* InGa4BP6 (space group #1): DFT (r2SCAN) lattice parameter along the a axis 3.806 angstrom, b lattice parameter 6.615 angstrom, c-axis length 10.10 angstrom